Computed values

SnAlRu2(111) (Fm-3m, cubic), top layer a half-occupied layer of Sn, then Ru
functional: r2SCAN
shift of the outer Sn atoms toward the vacuum, relative to the slab midplane: -0.01 Å